Simulation summary

[PBEsol] ZnTlGaSe2Te2 in C2: ⟨d_NN⟩ (Tl site, 4-fold coordination) = 2.773 Å
[HSE06] Li2Tl2SiS6 in Cc: ⟨d_NN⟩ (Tl site, 4-fold coordination) = 2.548 Å